Computed values

Calculations on the (100) surface plane of Nb2CN (space group #44) (9.0 Å film) with optB86b-vdW yield an E_vac − EF of 4.19 eV.